First-principles data

Within PBEsol, Cu2HPSe4 (space group P1) (on the lattice of Cu2HPS4) is found to have a calculated smallest direct gap of 0.841 eV.